| Formula | Space group | System | Method | Remark | Result |
|---|---|---|---|---|---|
| cubic Cd₃P₄Sb₂ | P4̄3m | - | DFT-PBE | - | average DOS within approximately ±0.4 eV of the Fermi level 0.225 states/eV per atom; Hill shear modulus 10.73 GPa; E_Hill 30.03 GPa; C11 70.36 GPa; C12 39.98 GPa; C44 8.47 GPa |
| trigonal Cr₂N₃PW₂ | P3m1 | - | DFT-PBE | - | average DOS within approximately ±0.4 eV of the Fermi level 0.660 states/eV per atom |
| TaNb2N3 | P-62m | neutral N vacancy, 36-atom cell | revTPSS | - | average DOS within approximately ±0.4 eV of the Fermi level 0.191 states/eV per atom |
| tetragonal MnNi₆Pt | P4/mmm | - | DFT-PBE | - | average DOS within approximately ±0.4 eV of the Fermi level 1.355 states/eV per atom; degree of spin polarisation around EF -32.66 %; largest single-site spin moment (m_max) 3.324 Bohr magnetons |
| tetragonal BiCuOTe | P4/nmm | Te_Bi[0] defect, 32-atom cell | DFT-PBE | - | average DOS within approximately ±0.4 eV of the Fermi level 0.192 states/eV per atom |
| tetragonal Pt₂Si | I4/mmm | Ga_Si defect, 1 in 8 | DFT-PBEsol | doubtful: the average over energy may be far from the value at the Fermi level itself, and can even change the other way | average DOS within approximately ±0.4 eV of the Fermi level 0.332 states/eV per atom |
| Pd2Se3S | P21 | - | PBE+rVV10L | - | average DOS within approximately ±0.4 eV of the Fermi level 0.225 states/eV per atom |
| monoclinic CHf₄N₂Si | C2/m | Cᵢ[0] defect, 24-atom cell | revPBE | - | average DOS within approximately ±0.4 eV of the Fermi level 0.295 states/eV per atom |
| hexagonal MoNbSe₄ | P6̄m2 | Nb_Mo[0] defect, 24-atom cell | PBE+D3(BJ) | doubtful | average DOS within approximately ±0.4 eV of the Fermi level 0.530 states/eV per atom |
| trigonal N₃Ta₂V | P3 | Ti_Ta defect (site 2 of 4), 25% Ti | DFT-PBE | - | average DOS within approximately ±0.4 eV of the Fermi level 0.183 states/eV per atom |
| hexagonal Al₂Th | P6/mmm | Va_Al[0] defect, 36-atom cell | DFT-PBEsol | - | average DOS within approximately ±0.4 eV of the Fermi level 0.481 states/eV per atom |
| trigonal N₄TaTi₂W | P3m1 | O_N defect (site 8 of 8), 4.17% O | DFT-PBEsol | - | average DOS within approximately ±0.4 eV of the Fermi level 0.393 states/eV per atom |
| Li2RhPtGa4 | R-3m | under +2% of biaxial strain in the (0001) plane ({111} on the underlying cubic axes) | DFT-PBE | - | average DOS within approximately ±0.4 eV of the Fermi level 0.332 states/eV per atom |
| tetragonal O₄TiV | I4̄m2 | - | DFT-PBEsol | - | average DOS within approximately ±0.4 eV of the Fermi level 0.452 states/eV per atom; degree of spin polarisation around EF 88.95 %; largest single-site spin moment (m_max) 0.775 Bohr magnetons |
| orthorhombic CGe₃Si₄ | Amm2 | Geᵢ[0] defect, 32-atom cell | DFT-PBEsol | - | average DOS within approximately ±0.4 eV of the Fermi level 0.145 states/eV per atom |
| Ti2TaVO8 | Pmm2 | - | DFT-PBEsol | - | average DOS within approximately ±0.4 eV of the Fermi level 0.305 states/eV per atom; degree of spin polarisation around EF 51.29 %; largest single-site spin moment (m_max) 1.298 Bohr magnetons; ΔE_mix vs. P21/m TiVO₄ and P21/m TiTaO₄ -33.77 meV atom⁻¹ |
| ZrTa7C8 | P2/m | N substituting for C (site 1 of 4), 6.25% N | TPSS | - | average DOS within approximately ±0.4 eV of the Fermi level 0.295 states/eV per atom |
| orthorhombic ordered W₀.₃₇₅Mo₀.₆₂₅ | Pmmm | - | RPBE | - | average DOS within approximately ±0.4 eV of the Fermi level 0.583 states/eV per atom |
| Nb4AsP3 | Cm | Sn substituting for P (site 2 of 3), under +1% of biaxial strain in the (001) plane ({101} on the underlying tetragonal axes), 1 in 9 | DFT (LDA) | - | average DOS within approximately ±0.4 eV of the Fermi level 0.342 states/eV per atom |
| cubic Ag₂AlMg | Fm3̄m | Va_Mg[0] defect, 32-atom cell | DFT-PBE | - | average DOS within approximately ±0.4 eV of the Fermi level 0.252 states/eV per atom |
| tetragonal Si₂W | I4/mmm | Cᵢ[0] defect, 27-atom cell | RPBE | - | average DOS within approximately ±0.4 eV of the Fermi level 0.153 states/eV per atom |
| AlCZr₂ MAX phase | P6₃/mmc | S_C defect, 1 in 8 | TPSS | - | average DOS within approximately ±0.4 eV of the Fermi level 0.398 states/eV per atom |
| LiFeP | P4/nmm | neutral P vacancy, 24-atom cell | DFT-PBE | - | average DOS within approximately ±0.4 eV of the Fermi level 0.501 states/eV per atom; degree of spin polarisation around EF -27.75 %; total spin magnetic moment of the cell 5.571 Bohr magnetons; largest single-site spin moment (m_max) 1.651 Bohr magnetons |
| fcc Au | - | - | DFT-PBEsol | - | average DOS within approximately ±0.4 eV of the Fermi level 0.305 states/eV per atom |
| hexagonal CSi | P6₃/mmc | Va_C[0] defect, 48-atom cell | PBE+D3(BJ) | doubtful | average DOS within approximately ±0.4 eV of the Fermi level 0.051 states/eV per atom |
| NbN | Fm-3m | - | DFT-PBE | doubtful | average DOS within approximately ±0.4 eV of the Fermi level 0.528 states/eV per atom |
| cubic CFe₈N | Fm3̄m | - | LAK | - | average DOS within approximately ±0.4 eV of the Fermi level 0.632 states/eV per atom; degree of spin polarisation around EF -68.02 %; largest single-site spin moment (m_max) 3.112 Bohr magnetons |
| trigonal Al₃As₄BGa₄N₄ | P3m1 | - | WC | - | average DOS within approximately ±0.4 eV of the Fermi level 0.121 states/eV per atom |
| trigonal Mo₇N₈Ru | P3̄m1 | Nb_Mo defect (site 3 of 4), 14.3% Nb | PBE+D2 | - | average DOS within approximately ±0.4 eV of the Fermi level 0.472 states/eV per atom |
| SnSi3 | R-3m | neutral Si vacancy (next to 1 Si and 3 Sn), 32-atom cell | WC | - | average DOS within approximately ±0.4 eV of the Fermi level 0.178 states/eV per atom |
| monoclinic ordered Si₂.₅Ge₀.₅C₂ | Cm | Bi_Si defect (site 2 of 5), 1 in 15 | PBE+D3 | - | average DOS within approximately ±0.4 eV of the Fermi level 0.150 states/eV per atom |
| tetragonal CoH₂Ni | P4/mmm | - | LDA (VWN) | - | average DOS within approximately ±0.4 eV of the Fermi level 0.790 states/eV per atom; degree of spin polarisation around EF -50.33 %; largest single-site spin moment (m_max) 0.925 Bohr magnetons |